First-principles data

With LAK on r2SCAN geometries, we obtain for heavily tellurium-doped AlAs (F-43m, 1.4×10²¹ dopant atoms/cm³ on 6.25% of the arsenic sites) (neutral dopants in a periodic supercell, undoped r2SCAN lattice parameters, without SOC) (remark: not checked against measurements) an impurity scattering potential for electrons (rms matrix element times cell volume) at q = 1.11 Å⁻¹ and 0.00 eV from the conduction band edge of 73 eV Å³.
With LAK on r2SCAN geometries, we obtain for N-site-doped AlN (P63mc, [S]/([S]+[N]) = 2.78%, N_S = 1.3×10²¹ cm⁻³) (dopants neutral and periodically arranged, cell fixed at undoped r2SCAN, Wyckoff site symmetry m, no SOC) (remark: not checked against measurements) an impurity scattering potential for electrons (rms matrix element times cell volume) at q = 0.63 Å⁻¹ and 0.80 eV from the conduction band edge of 34 eV Å³.
Calculations on BP (F-43m) with Si on 3.12% of the B sites (1.3×10²¹ cm⁻³) (periodic array of neutral dopants, at the undoped r2SCAN lattice, no spin-orbit coupling) with r2SCAN meta-GGA (remark: not checked against measurements) yield an impurity scattering potential for electrons (rms matrix element times cell volume) at q = 0.69 Å⁻¹ and 0.04 eV from the conduction band edge of 8 eV Å³.
Calculations on heavily carbon-doped BP (F-43m, 2.7×10²¹ dopant atoms/cm³ on 6.25% of the boron sites) (neutral dopants in a periodic supercell, undoped r2SCAN lattice parameters, without SOC) with r2SCAN meta-GGA (remark: not checked against measurements) yield an impurity scattering potential for electrons (rms matrix element times cell volume) at q = 1.39 Å⁻¹ and 0.10 eV from the conduction band edge of 62 eV Å³.
Calculations on InSb (F-43m) with Se on 3.12% of the Sb sites (4.5×10²⁰ cm⁻³) (periodic array of neutral dopants, at the undoped r2SCAN+rVV10 lattice, no spin-orbit coupling) with r2SCAN meta-GGA (remark: not checked against measurements; the doped cell's gap is inverted) yield an impurity scattering potential for electrons (rms matrix element times cell volume) at q = 0.83 Å⁻¹ and 0.74 eV from the conduction band edge of 230 eV Å³.
Calculations on Al-site-doped AlN (P63mc, [Ga]/([Ga]+[Al]) = 2.78%, N_Ga = 1.3×10²¹ cm⁻³) (neutral dopants in a periodic supercell, undoped r2SCAN lattice parameters, without SOC) with r2SCAN meta-GGA (remark: not checked against measurements) yield an impurity scattering potential for electrons (rms matrix element times cell volume) at q = 0.63 Å⁻¹ and 0.80 eV from the conduction band edge of 25 eV Å³.
With HSE06 on r2SCAN geometries, we obtain for MgZnO2 (Pmc21) with Nb on 6.25% of the Mg sites (1.3×10²¹ cm⁻³) (ordered alloy, periodic array of neutral dopants, at the undoped r2SCAN lattice, no spin-orbit coupling) (remark: not checked against measurements) an impurity scattering potential for electrons (rms matrix element times cell volume) at q = 0.74 Å⁻¹ and 1.26 eV from the conduction band edge of 58 eV Å³.
With TASK on r2SCAN geometries, we obtain for heavily doped CdTe (F-43m) with 3.12% substitution of Te by I ([I] = 4.5×10²⁰ cm⁻³) (periodic doping, neutral charge state, lattice vectors held at pristine r2SCAN+rVV10 values, SOC off) (remark: not checked against measurements) an impurity scattering potential for electrons (rms matrix element times cell volume) at q = 0.48 Å⁻¹ and 1.21 eV from the conduction band edge of 3 eV Å³.